crystal & space group & functional & remark & result & observed \\
\hline
MgCoRuSb & F-43m & r2SCAN & - & net magnetic moment 0.00 μB per atom & - \\
Cr3RuO6(OH)2 & C2/m & r2SCAN & - & net magnetic moment 0.43 μB per atom & - \\
NiO(OH) & Cm & r2SCAN+U+rVV10 & - & formation energy -0.99 eV per atom & NiO(OH) (phase not stated): formation enthalpy = -391.2 kJ/mol (298 K) \\
silver copper chloride AgCuCl4 & P-1 & r2SCAN+D4 & - & volume 22.4 Å³ per atom & - \\
praseodymium platinum silicide PrPtSi & P63/mmc & PBE & 4f moments left out & net magnetic moment 0.00 μB per atom & - \\
EuAl3 & Pm-3m & r2SCAN & - & largest atomic moment 6.69 μB; magnetisation 0.00 T; size of the spin polarisation at Fermi level 0.0 %; lead of parallel spins over the best other order -47 meV per magnetic atom & - \\
strontium iron oxide Sr9FeO10 & C2/m & r2SCAN+U & - & density 4.93 g/cm³ & - \\
RbFe2P2 & I4/mmm & r2SCAN+rVV10 & - & volume 20.2 Å³ per atom & - \\
PbS2O3 & P-1 & PBE & - & calculated least direct gap 2.94 eV & - \\
lanthanum gallium germanide LaGaGe & I41md & r2SCAN & - & density 6.65 g/cm³; cohesive energy 4.40 eV/atom; states at Fermi level 0.31 per eV per atom & - \\
titanium vanadium rhodium arsenide Ti2VRh3As3 & Imm2 & r2SCAN & - & formation energy -0.83 eV per atom & - \\
Li10Ti2Ag7 intermetallic & I4/mmm & r2SCAN & - & volume 16.2 Å³ per atom & - \\